Calculated properties

According to optB88-vdW, the (110) surface of La3Ru2Cu4 in C2/m (7.8 Å film) has a density of electronic states g(E) within roughly 0.2 eV on either side of the Fermi level of 0.560 states/eV per atom. At the PET-MAD-S 1.6 (machine-learned potential) level, ordered V₂Al₀.₅Ga₂.₅ in P1, no. 1 shows a bulk modulus B of 123 GPa. According to DD-RSH-CAM+SOC, Mg4SnSiO8 in C2/m has a computed maximum gap around the Fermi energy of 7.106 eV and a computed energy gap between occupied and unoccupied states of 7.106 eV. According to PBEsol, the (110) surface of Rb2PdF3Cl in Amm2 (5.3 Å film) has an ionisation energy of 4.85 eV. According to HSE06, Rh₃NiAl₄ in P4/mmm, no. 123 has a density of electronic states g(E) within roughly 0.4 eV on either side of the Fermi level of 0.237 states/eV per atom. According to BLYP, a (001)-oriented MoSi₂ surface in Pnma, no. 62 (16.7 Å thick) (remark: doubtful: it includes the strain energy of another functional's geometry) has a surface energy per unit area of 2.06 J m-2. At the LDA level, a nanosheet of V₂CS₂ in P3̄m1, no. 164 (1 ML) shows a density of electronic states g(E) within roughly 0.2 eV on either side of the Fermi level of 0.337 states/eV per atom. According to LDA, a (110)-oriented NiBi₂ surface in Pa3̄, no. 205 (6.9 Å thick) (remark: doubtful: it includes the strain energy of another functional's geometry) has a surface energy per unit area of 0.69 J m-2.